Formula; System; Functional; Remark; ¹⁷O quadrupolar coupling constant C_Q [MHz]
amorphous In-Ga oxide (In:Ga = 2:1); O atom (bonded to 4 In at 2.12 to 2.25 Å), defect-free, quenched sample 3; LAK on r2SCAN geometries; "such values missed their lab check; a learned potential made the glass; the sign means little, as η is near 1"; 2.56